crystal  space group  system  theory  remark  result
Sn9Si3O16  C222  neutral H interstitial, 28-atom cell  r2SCAN meta-GGA  doubtful  net spin moment of the cell 0.500 μB; largest spin moment on one atom 0.132 μB
YScO3 (yttrium scandate)  R3c, rhombohedral  -  MACE-MPA-0 (machine-learned potential)  -  volume 13.2 Å³/atom
α-nickel(II) sulfide(11-20) surface  -  6.8 Å film  GGA-PBEsol  -  surface energy 0.51 J/m2
MoSi3C4(11-20) surface  P3m1, trigonal  6.2 Å film  GGA-PBE  -  electron affinity 4.79 eV
B2 RuZr(110) surface  -  9.1 Å film  GGA-PBEsol  -  surface energy 2.33 J/m2
beta-zirconium nitride iodide  -  -  r2SCAN+D3(BJ)  -  theoretical widest gap near the Fermi level 0.996 eV; theoretical gap between filled and empty levels 0.996 eV
TiTaSi4(010) surface  Amm2, orthorhombic  7.1 Å film  AM05  -  work function 4.61 eV
Hf2Zr2CN3  R-3m, rhombohedral  -  r2SCAN meta-GGA  -  lattice constant a 3.240 Å; lattice constant c 31.75 Å